Calculated properties

additional rhodium atom in the amorphous La<sub>2</sub>Si<sub>2</sub>O<sub>7</sub> matrix, charge 0, mean over cells by r2SCAN (remark: a learned potential made the glass) → Bader charge of Rh (at the transition state of migration) 0.22 e, net spin moment (at the transition state of migration) 1 μB, distance from Rh to its nearest atom (at the transition state of migration) 2.17 Å, strain energy of the glass (at the transition state of migration) 1.12 eV
excess Rh atom in BPSG with B:P:Si = 3:2:14, charge 0, mean over cells by r2SCAN (remark: the glass is a bond-switching model) → Bader charge of Rh (at the transition state of migration) 0.10 e, net spin moment (at the transition state of migration) 1 μB, distance from Rh to its nearest atom (at the transition state of migration) 2.13 Å, strain energy of the glass (at the transition state of migration) 1.72 eV